Simulation summary

When a sheet of SnS2 (two layers, parallel, S over S) is calculated with PBE+D3(BJ), the ionization potential is 6.73 eV.

When a two-dimensional (2D) nanosheet of platinum diselenide (two layers, turned 180°, Se over Se) is calculated with PBE+D3(BJ), the ionization potential is 5.34 eV.

We ran PBE+D3(BJ) on a two-dimensional (2D) nanosheet of ordered GaSe0.5S0.5 (two layers, parallel, S over Ga) (remark: doubtful) and found that its ionization potential is 5.45 eV.

We ran HSEsol on a two-dimensional (2D) nanosheet of lead(II) iodide (two layers, parallel, I over I) and found that its ionization potential is 6.88 eV.

When a two-dimensional (2D) nanosheet of ordered In0.5Ga0.5Te (two layers, turned 180°, Te over a hollow) is calculated with SCAN (remark: doubtful), the ionization potential is 5.22 eV.

We ran LDA on a two-dimensional (2D) nanosheet of indium monosulfide (two layers, turned 180°, S over a hollow) and found that its ionization potential is 6.22 eV.

When a two-dimensional (2D) nanosheet of SbNbC2 (two layers, turned 180°, Sb over Sb) is calculated with LDA (remark: doubtful), the ionization potential is 5.94 eV.

We ran HSEsol on a two-dimensional (2D) nanosheet of indium monoselenide (two layers, turned 180°, Se over a hollow) and found that its ionization potential is 6.09 eV.

When a two-dimensional (2D) nanosheet of BeSiCS is calculated with PBEsol+D3(BJ) (remark: doubtful), the ionization potential is 4.61 eV.

We ran rVV10 on a sheet of SnSb2Te4 (two layers, parallel, Te over Te) and found that its ionization potential is 5.02 eV.

We ran LDA on a two-dimensional (2D) nanosheet of SnSSe (two layers, parallel, S over Se) (remark: doubtful) and found that its ionization potential is 5.80 eV.

When a sheet of WSSe is calculated with PBE (remark: doubtful), the ionization potential is 4.97 eV.

We ran HSE06@PBE on a two-dimensional (2D) nanosheet of bismuth(III) sulfide (two layers, parallel, S over S) and found that its ionization potential is 6.68 eV.

We ran rev-vdW-DF2 on a two-dimensional (2D) nanosheet of molybdenum ditelluride (two layers, parallel, Te over Te) and found that its ionization potential is 5.08 eV.

We ran r2SCAN on a two-dimensional (2D) nanosheet of BiAsSe2Te (two layers, turned 180°, Te over Bi) (remark: doubtful) and found that its ionization potential is 5.90 eV.

When a two-dimensional (2D) nanosheet of bismuth telluride is calculated with rSCAN, the ionization potential is 5.62 eV.

We ran HSE03 on a two-dimensional (2D) nanosheet of ScSbSe2Te (two layers, turned 180°, Te over Se) (remark: doubtful: the smearing may have much effect on the result) and found that its ionization potential is 3.97 eV.

When a two-dimensional (2D) nanosheet of cadmium iodide (two layers, parallel, I over I) is calculated with PBE+D3(BJ), the ionization potential is 6.25 eV.

We ran HSE06 on a sheet of GeC (two layers, parallel, C over a hollow) (remark: doubtful) and found that its ionization potential is 5.39 eV.

We ran PBE+D3(BJ) on a two-dimensional (2D) nanosheet of Bi2SeTe2 and found that its ionization potential is 5.34 eV.

We ran optB88-vdW on a two-dimensional (2D) nanosheet of lead(II) bromide (two layers, turned 180°, Br over Pb) and found that its ionization potential is 7.18 eV.

We ran r2SCAN+rVV10 on a two-dimensional (2D) nanosheet of PbHgTe2 and found that its ionization potential is 5.44 eV.

We ran r2SCAN on a two-dimensional (2D) nanosheet of lead(II) chloride (two layers, turned 180°, Cl over Cl) and found that its ionization potential is 7.65 eV.

When a two-dimensional (2D) nanosheet of SiSSe (two layers, parallel, Se over Se) is calculated with PBE+D3(BJ) (remark: doubtful), the ionization potential is 5.87 eV.